First-principles data

1. In2SSe2 (I41md, tetragonal), Ti_In, sublattice concentration 1/12: optPBE-vdW total magnetic moment per cell 0.999 μ_B, largest atomic spin magnetic moment 0.735 μ_B
2. RuIr3 (I4/mmm, tetragonal), Co_Ru, sublattice concentration 1/8: HISS (remark: doubtful) total magnetic moment per cell 2.986 μ_B
3. scheelite-type CaMoO4 (I41/a, tetragonal), Ta_Ca, sublattice concentration 1/4: r²SCAN total magnetic moment per cell 3 μ_B
4. H2MnPCO6 (C2/m, monoclinic), Pt_Mn, sublattice concentration 1/4: r2SCAN+rVV10 total magnetic moment per cell 17 μ_B, largest atomic spin magnetic moment 4.465 μ_B
5. InGa5Sb6 (P3m1), neutral Ga vacancy (site 5 of 5), 36-atom cell: r²SCAN (remark: doubtful: the moment doesn't fit the electron count, so bands are partly filled on this k-mesh) total magnetic moment per cell 0.586 μ_B, largest atomic spin magnetic moment 0.074 μ_B
6. ordered AlP0.5Sb0.5 (I-42d, tetragonal), Sn_Sb, sublattice concentration 1/16: r2SCAN+rVV10 total magnetic moment per cell 1 μ_B, largest atomic spin magnetic moment 0.163 μ_B
7. Zn3Al2Zr3N8 (Cm), neutral Zr vacancy (site 2 of 2), 32-atom cell: r²SCAN total magnetic moment per cell 4 μ_B, largest atomic spin magnetic moment 0.906 μ_B
8. natisite-type Na2TiGeO5, H_i^{0}, 36-atom supercell: r²SCAN total magnetic moment per cell 1 μ_B
9. Ca5MnSe6 (C2/m, monoclinic), Mn_i^{0}, 36-atom supercell: LDA total magnetic moment per cell 18 μ_B, largest atomic spin magnetic moment 4.661 μ_B
10. Ga2Te5 (I4/m, tetragonal), Pb_Ga, sublattice concentration 1/16: LDA (remark: doubtful) total magnetic moment per cell 0.002 μ_B, largest atomic spin magnetic moment 0.000 μ_B
11. NaAg3HfS4 (P-43m, cubic), Vac_Hf^{0}, 36-atom supercell: r²SCAN (remark: doubtful: the moment doesn't fit the electron count, so bands are partly filled on this k-mesh) total magnetic moment per cell 2.445 μ_B, largest atomic spin magnetic moment 0.295 μ_B
12. Ga7P3As4 (R3m), neutral As vacancy (site 2 of 4), 42-atom cell: GGA-PBEsol (remark: doubtful) total magnetic moment per cell 0.375 μ_B, largest atomic spin magnetic moment 0.033 μ_B
13. Cs3MnI5 (I4/mcm, tetragonal), Vac_I^{0} (next to 6 Cs), 36-atom supercell: r2SCAN+rVV10 total magnetic moment per cell 19 μ_B, largest atomic spin magnetic moment 4.380 μ_B
14. Hf2MnIr (Fm-3m, cubic), Ni_Ir, sublattice concentration 1/8: r²SCAN (remark: doubtful) total magnetic moment per cell 1.761 μ_B, largest atomic spin magnetic moment 0.870 μ_B
15. CaPb2O2Cl2, Sb substituting for Pb in a sheet, 1 in 10: TASK total magnetic moment per cell 1 μ_B, largest atomic spin magnetic moment 0.333 μ_B
16. CaMnF6 (P312, trigonal), La_Ca, sublattice concentration 1/6: vdW-DF total magnetic moment per cell 19 μ_B, largest atomic spin magnetic moment 2.823 μ_B
17. ZnSnSb2 (I-42d), Si substituting for Zn, 1 in 8: r²SCAN (remark: doubtful: the moment doesn't fit the electron count, so bands are partly filled on this k-mesh) total magnetic moment per cell 0.502 μ_B, largest atomic spin magnetic moment 0.038 μ_B
18. SrCaCr2O8 (I-4m2), neutral Cr vacancy (site 2 of 2), 36-atom cell: optPBE-vdW total magnetic moment per cell 5.997 μ_B, largest atomic spin magnetic moment 1.213 μ_B
19. SrMnF6 (R-3m), S substituting for F, 1 in 24: SOGGA (remark: doubtful: the moment doesn't fit the electron count, so bands are partly filled on this k-mesh) total magnetic moment per cell 12.21 μ_B, largest atomic spin magnetic moment 2.695 μ_B
20. Cu2ZnSiS4 (Pmn21, orthorhombic), Sb_Zn, sublattice concentration 1/4: r²SCAN total magnetic moment per cell 1 μ_B, largest atomic spin magnetic moment 0.314 μ_B
21. A15 Mo3Ge, Co_Mo, sublattice concentration 1/24: GGA-PBEsol (remark: doubtful) total magnetic moment per cell 0.696 μ_B
22. ordered In0.25Al0.75P0.25As0.75 (P3m1, trigonal), Vac_Al^{0} (site 1 of 3), 32-atom supercell: r²SCAN (remark: doubtful: the moment doesn't fit the electron count, so bands are partly filled on this k-mesh) total magnetic moment per cell 1.556 μ_B, largest atomic spin magnetic moment 0.269 μ_B
23. β-BaV2P4O14, Sn_V, sublattice concentration 1/4: r²SCAN total magnetic moment per cell 7 μ_B, largest atomic spin magnetic moment 2.171 μ_B
24. RbCrCl3 (P-1, triclinic), Vac_Cr^{0} (4-fold site), 30-atom supercell: GAM (remark: not the ground state) total magnetic moment per cell 18 μ_B, largest atomic spin magnetic moment 3.778 μ_B
25. CuAlTe2 (I-42d, tetragonal), Pt_Al, sublattice concentration 1/10: r²SCAN (remark: doubtful) total magnetic moment per cell 0.000 μ_B, largest atomic spin magnetic moment 0.000 μ_B
26. V2NbMoTe8 (Pmm2, orthorhombic), Sn_V (site 1 of 2), sublattice concentration 1/4: r²SCAN (remark: doubtful) total magnetic moment per cell 5.17 μ_B
27. Be2Zn3S3Se2 (R3m, rhombohedral), Vac_Be^{0} (next to 3 S and 1 Se), 40-atom supercell: r²SCAN (remark: doubtful: the moment doesn't fit the electron count, so bands are partly filled on this k-mesh) total magnetic moment per cell 1.556 μ_B, largest atomic spin magnetic moment 0.259 μ_B
28. Sr4Hf3ZrO12 (P-1), N substituting for O (site 6 of 6), 1 in 24: GGA-PBEsol total magnetic moment per cell 1 μ_B, largest atomic spin magnetic moment 0.620 μ_B
29. K2NiF4-type Ca2SiO4 (I4/mmm), Mo substituting for Si, 1 in 5: GGA-PBEsol total magnetic moment per cell 2 μ_B, largest atomic spin magnetic moment 1.065 μ_B
30. Mg2SiTe4 (I-42m), Bi substituting for Si, 1 in 8: MS-B86bl total magnetic moment per cell 0.998 μ_B, largest atomic spin magnetic moment 0.113 μ_B
31. La2S3 (C2/m, monoclinic), Bi_S (site 2 of 2), 5.56% Bi doping: GGA-PBEsol total magnetic moment per cell 1 μ_B, largest atomic spin magnetic moment 0.465 μ_B
32. Cs2AgInCl6 (I4/mmm, tetragonal), S_Cl, sublattice concentration 1/18: r2SCAN+D4 total magnetic moment per cell 1 μ_B, largest atomic spin magnetic moment 0.526 μ_B